Calculated properties

| Compound | Symmetry | Case | Theory | N(E) within ~0.4 eV of E_F [states/eV per atom] |
|---|---|---|---|---|
| Ta4NbWP6 | Imm2 | neutral P vacancy (next to 1 Nb and 5 Ta), 36-atom cell | rev-vdW-DF2 | 0.359 |